Computed values

compound; system; theory; remark; result
gas-phase electron–TaH2Cl collision process yielding the TaH2⁺ fragment ion, a neutral Cl atom and 2 free electrons; -; ωB97M-V//ωB97X-D3(BJ); not checked against measurements; thermodynamic threshold (T = 0 K) 12.61 eV
gaseous Ru(C2Me2)(CO)3; name: (2-butyne)tricarbonylruthenium; binary-encounter-Bethe (BEB) theory on Hartree-Fock orbitals with an ωB97M-V threshold; "not checked against measurements; Hartree-Fock's electronic state may differ from DFT's"; "k_iz (Maxwellian, T_e = 2 eV) 7.2e-16 m³/s; k_iz (Maxwellian, T_e = 3 eV) 4.8e-15 m³/s; k_iz (Maxwellian, T_e = 5 eV) 2.8e-14 m³/s; k_iz (Maxwellian, T_e = 10 eV) 1.4e-13 m³/s"